{"compound": "SnO2 (P42/mnm) with Nb on 4.17% of the Sn sites (1.1×10²¹ cm⁻³)", "system": "periodic array of neutral dopants, at the undoped r2SCAN lattice, no spin-orbit coupling", "method": "TASK on r²SCAN geometries", "remark": "not checked against measurements; dopant states pin the Fermi level, so the carrier count is an estimate", "mean energy of the minority-spin Nb d level in the conduction band (above the valence band edge) [eV]": 5.24, "bottom of the minority-spin Nb d level in the conduction band (above the valence band edge) [eV]": 4.76, "top of the minority-spin Nb d level in the conduction band (above the valence band edge) [eV]": 5.64, "filling of the minority-spin CB level with Nb d character [%]": 0.0, "share on Nb of the minority-spin Nb d level in the conduction band [%]": 62}